We ran r2SCAN on a (100)-oriented LaYN$_2$ surface (Pna2$_1$) and found that its surface energy per unit area is 1.1 J m⁻².
We ran r2SCAN+U on ZnNi$_{12}$O$_6$(OH)$_{10}$F$_4$ (Cm) and found that its shear elastic modulus is 48 GPa and its elastic modulus (E) is 124 GPa.
When a (10-11)-oriented 2H-AuAlO$_2$ surface is calculated with r2SCAN+rVV10 (remark: may be polar), the surface energy per unit area is 1.6 J m⁻².
When BaCa$_7$N$_4$ (P2$_1$/m) is calculated with r2SCAN+rVV10, the magnetic moment is 0.0 μ_B/atom.
We ran r2SCAN on a (21-30)-oriented Tc$_3$Ge surface (P6$_3$/mmc) and found that its vacuum work function is 4.4 eV.
When a (01-111)-oriented La$_2$Ir$_5$Ga$_2$ surface (R-3m) is calculated with r2SCAN, the r2SCAN molecular adsorption energy of N$_2$ is -0.74 eV.
We ran r2SCAN on Ba$_3$Cu$_4$Si$_2$ (P-62m) and found that its magnetic moment is 0.0 μ_B/atom.
When Ac$_3$V$_2$N$_6$ (I4/mmm) is calculated with r2SCAN, the incompressibility is 146 GPa.